Simulation summary

Q: What does binary-encounter-Bethe (BEB) theory on Hartree-Fock orbitals with an ωB97M-V threshold give for gaseous SnMe(OH)2 (name: dihydroxo(methyl)tin) (remark: not checked against measurements)?
A: The electron-impact total ionization cross section (TICS) at 10 eV is 0.224 Å², the electron-impact total ionization cross section (TICS) at 12 eV is 0.487 Å², the electron-impact total ionization cross section (TICS) at 15 eV is 1.28 Å², the electron-impact total ionization cross section (TICS) at 20 eV is 3.39 Å², the electron-impact total ionization cross section (TICS) at 30 eV is 6.57 Å² and the electron-impact total ionization cross section (TICS) at 50 eV is 9.27 Å².

Task: estimate the binary-encounter-Bethe (BEB) theory on Hartree-Fock orbitals with an ωB97M-V threshold result for gaseous InH2I (name: dihydridoiodoindium) (remark: not checked against measurements).
Answer: electron-impact total ionization cross section (TICS) at 10 eV 0.151 Å², electron-impact total ionization cross section (TICS) at 12 eV 1.17 Å², electron-impact total ionization cross section (TICS) at 15 eV 3.08 Å², electron-impact total ionization cross section (TICS) at 20 eV 5.64 Å², electron-impact total ionization cross section (TICS) at 30 eV 8.37 Å² and electron-impact total ionization cross section (TICS) at 50 eV 10.1 Å²

Task: estimate the binary-encounter-Bethe (BEB) theory on Hartree-Fock orbitals with an ωB97M-V threshold result for gaseous CuH(vtms) (name: hydrido(vinyltrimethylsilane)copper) (remark: not checked against measurements; its ionization threshold is unsure; Hartree-Fock's electronic state may differ from DFT's).
Answer: electron-impact total ionization cross section (TICS) at 10 eV 0.348 Å², electron-impact total ionization cross section (TICS) at 12 eV 0.783 Å², electron-impact total ionization cross section (TICS) at 15 eV 2.06 Å², electron-impact total ionization cross section (TICS) at 20 eV 5.79 Å², electron-impact total ionization cross section (TICS) at 30 eV 11.6 Å² and electron-impact total ionization cross section (TICS) at 50 eV 16.9 Å²

Q: What does binary-encounter-Bethe (BEB) theory on Hartree-Fock orbitals with an ωB97M-V threshold give for gaseous B(allyl)Me2 (name: (allyl)dimethylborane) (remark: not checked against measurements)?
A: The electron-impact total ionization cross section (TICS) at 10 eV is 0.140 Å², the electron-impact total ionization cross section (TICS) at 12 eV is 0.498 Å², the electron-impact total ionization cross section (TICS) at 15 eV is 1.67 Å², the electron-impact total ionization cross section (TICS) at 20 eV is 5.03 Å², the electron-impact total ionization cross section (TICS) at 30 eV is 10.1 Å² and the electron-impact total ionization cross section (TICS) at 50 eV is 14.2 Å².

Q: What does binary-encounter-Bethe (BEB) theory on Hartree-Fock orbitals with an ωB97M-V threshold give for gaseous TiMe4 (name: tetramethyltitanium) (remark: not checked against measurements; Hartree-Fock's electronic state may differ from DFT's)?
A: The electron-impact total ionization cross section (TICS) at 10 eV is 0.168 Å², the electron-impact total ionization cross section (TICS) at 12 eV is 0.989 Å², the electron-impact total ionization cross section (TICS) at 15 eV is 2.51 Å², the electron-impact total ionization cross section (TICS) at 20 eV is 6.52 Å², the electron-impact total ionization cross section (TICS) at 30 eV is 11.8 Å² and the electron-impact total ionization cross section (TICS) at 50 eV is 15.8 Å².

Task: estimate the binary-encounter-Bethe (BEB) theory on Hartree-Fock orbitals with an ωB97M-V threshold result for gaseous SiH3(dmp) (name: (3-dimethylaminopropyl)silane) (remark: not checked against measurements).
Answer: electron-impact total ionization cross section (TICS) at 10 eV 0.270 Å², electron-impact total ionization cross section (TICS) at 12 eV 0.666 Å², electron-impact total ionization cross section (TICS) at 15 eV 2.43 Å², electron-impact total ionization cross section (TICS) at 20 eV 6.71 Å², electron-impact total ionization cross section (TICS) at 30 eV 13.3 Å² and electron-impact total ionization cross section (TICS) at 50 eV 18.6 Å²

Q: What does binary-encounter-Bethe (BEB) theory on Hartree-Fock orbitals with an ωB97M-V threshold give for gaseous CHBrI (name: bromoiodomethyl radical) (remark: not checked against measurements)?
A: The electron-impact total ionization cross section (TICS) at 10 eV is 0.260 Å², the electron-impact total ionization cross section (TICS) at 12 eV is 1.04 Å², the electron-impact total ionization cross section (TICS) at 15 eV is 2.85 Å², the electron-impact total ionization cross section (TICS) at 20 eV is 5.64 Å², the electron-impact total ionization cross section (TICS) at 30 eV is 8.94 Å² and the electron-impact total ionization cross section (TICS) at 50 eV is 11.1 Å².

Task: estimate the binary-encounter-Bethe (BEB) theory on Hartree-Fock orbitals with an ωB97M-V threshold result for gaseous IrCl(PF3)2 (name: chlorobis(trifluorophosphine)iridium) (remark: not checked against measurements; Hartree-Fock's electronic state may differ from DFT's).
Answer: electron-impact total ionization cross section (TICS) at 10 eV 0.0875 Å², electron-impact total ionization cross section (TICS) at 12 eV 0.444 Å², electron-impact total ionization cross section (TICS) at 15 eV 1.78 Å², electron-impact total ionization cross section (TICS) at 20 eV 4.29 Å², electron-impact total ionization cross section (TICS) at 30 eV 9.43 Å² and electron-impact total ionization cross section (TICS) at 50 eV 14.9 Å²

Task: estimate the binary-encounter-Bethe (BEB) theory on Hartree-Fock orbitals with an ωB97M-V threshold result for gaseous Pt(CO)3 (name: tricarbonylplatinum) (remark: not checked against measurements; Hartree-Fock's electronic state may differ from DFT's).
Answer: electron-impact total ionization cross section (TICS) at 10 eV 0.163 Å², electron-impact total ionization cross section (TICS) at 12 eV 0.697 Å², electron-impact total ionization cross section (TICS) at 15 eV 1.88 Å², electron-impact total ionization cross section (TICS) at 20 eV 3.88 Å², electron-impact total ionization cross section (TICS) at 30 eV 7.98 Å² and electron-impact total ionization cross section (TICS) at 50 eV 11.8 Å²

Task: estimate the binary-encounter-Bethe (BEB) theory on Hartree-Fock orbitals with an ωB97M-V threshold result for gaseous Rh(OH)2 (name: dihydroxorhodium) (remark: not checked against measurements; Hartree-Fock's electronic state may differ from DFT's).
Answer: electron-impact total ionization cross section (TICS) at 10 eV 0.0297 Å², electron-impact total ionization cross section (TICS) at 12 eV 0.159 Å², electron-impact total ionization cross section (TICS) at 15 eV 0.850 Å², electron-impact total ionization cross section (TICS) at 20 eV 2.48 Å², electron-impact total ionization cross section (TICS) at 30 eV 5.04 Å² and electron-impact total ionization cross section (TICS) at 50 eV 7.39 Å²

Q: What does binary-encounter-Bethe (BEB) theory on Hartree-Fock orbitals with an ωB97M-V threshold give for gaseous SnEtCl (name: chloro(ethyl)tin) (remark: not checked against measurements)?
A: The electron-impact total ionization cross section (TICS) at 10 eV is 0.408 Å², the electron-impact total ionization cross section (TICS) at 12 eV is 0.968 Å², the electron-impact total ionization cross section (TICS) at 15 eV is 2.68 Å², the electron-impact total ionization cross section (TICS) at 20 eV is 5.86 Å², the electron-impact total ionization cross section (TICS) at 30 eV is 9.92 Å² and the electron-impact total ionization cross section (TICS) at 50 eV is 12.8 Å².

Task: estimate the binary-encounter-Bethe (BEB) theory on Hartree-Fock orbitals with an ωB97M-V threshold result for gaseous GaMe2(CH2tBu) (name: dimethyl(neopentyl)gallium) (remark: not checked against measurements).
Answer: electron-impact total ionization cross section (TICS) at 10 eV 0.154 Å², electron-impact total ionization cross section (TICS) at 12 eV 0.678 Å², electron-impact total ionization cross section (TICS) at 15 eV 2.40 Å², electron-impact total ionization cross section (TICS) at 20 eV 7.49 Å², electron-impact total ionization cross section (TICS) at 30 eV 14.8 Å² and electron-impact total ionization cross section (TICS) at 50 eV 20.9 Å²

Task: estimate the binary-encounter-Bethe (BEB) theory on Hartree-Fock orbitals with an ωB97M-V threshold result for gaseous Zn(vinyl)2 (name: divinylzinc) (remark: not checked against measurements).
Answer: electron-impact total ionization cross section (TICS) at 10 eV 0.133 Å², electron-impact total ionization cross section (TICS) at 12 eV 1.02 Å², electron-impact total ionization cross section (TICS) at 15 eV 2.53 Å², electron-impact total ionization cross section (TICS) at 20 eV 5.11 Å², electron-impact total ionization cross section (TICS) at 30 eV 8.87 Å² and electron-impact total ionization cross section (TICS) at 50 eV 12.0 Å²

Q: What does binary-encounter-Bethe (BEB) theory on Hartree-Fock orbitals with an ωB97M-V threshold give for gaseous Ta(NtBu)H3 (name: (tert-butylimido)trihydridotantalum) (remark: not checked against measurements; Hartree-Fock's electronic state may differ from DFT's)?
A: The electron-impact total ionization cross section (TICS) at 10 eV is 0.117 Å², the electron-impact total ionization cross section (TICS) at 12 eV is 0.658 Å², the electron-impact total ionization cross section (TICS) at 15 eV is 2.58 Å², the electron-impact total ionization cross section (TICS) at 20 eV is 6.92 Å², the electron-impact total ionization cross section (TICS) at 30 eV is 12.9 Å² and the electron-impact total ionization cross section (TICS) at 50 eV is 17.6 Å².

Q: What does binary-encounter-Bethe (BEB) theory on Hartree-Fock orbitals with an ωB97M-V threshold give for gaseous MoClBr4 (name: tetrabromochloromolybdenum) (remark: not checked against measurements; its ionization threshold is unsure; Hartree-Fock's electronic state may differ from DFT's)?
A: The electron-impact total ionization cross section (TICS) at 10 eV is 0.0723 Å², the electron-impact total ionization cross section (TICS) at 12 eV is 0.705 Å², the electron-impact total ionization cross section (TICS) at 15 eV is 3.57 Å², the electron-impact total ionization cross section (TICS) at 20 eV is 9.27 Å², the electron-impact total ionization cross section (TICS) at 30 eV is 16.2 Å² and the electron-impact total ionization cross section (TICS) at 50 eV is 21.2 Å².

Task: estimate the binary-encounter-Bethe (BEB) theory on Hartree-Fock orbitals with an ωB97M-V threshold result for gaseous VCl3(SH) (name: trichloro(sulfanyl)vanadium) (remark: not checked against measurements; its ionization threshold is unsure; Hartree-Fock's electronic state may differ from DFT's).
Answer: electron-impact total ionization cross section (TICS) at 10 eV 0.0489 Å², electron-impact total ionization cross section (TICS) at 12 eV 0.275 Å², electron-impact total ionization cross section (TICS) at 15 eV 1.54 Å², electron-impact total ionization cross section (TICS) at 20 eV 5.35 Å², electron-impact total ionization cross section (TICS) at 30 eV 10.3 Å² and electron-impact total ionization cross section (TICS) at 50 eV 14.4 Å²